DFT results

Within r2SCAN meta-GGA, a neutral In vacancy (V_In) (next to 2 In and 6 Ta) in In5 Ta6 [P63/mmc, #194] (44-atom cell, Ta-rich) (remark: doubtful: it includes the strain energy of another functional's geometry) is found to have a formation energy E_f of 2.28 eV.